Formula & Symmetry & System & Functional & Remark & Quadrupole coupling eQVzz/h of ¹³⁷Ba [MHz] & Net spin on the atom (in its Voronoi cell) [electrons] \\
\hline
monoclinic HfO$_2$ & P2$_1$/c & Ba–Ba complex (Ba$_{Hf}$–Ba$_{Hf}$), charge -1, spin 1/2, about C1 symmetry, nucleus: Ba with 9 O at 2.35 to 3.32 Å, part of the defect, 2.57 Å from the atom with the most spin & PBEsol on HSE06 geometries & this charge is never the stable one & -102 & -0.002 \\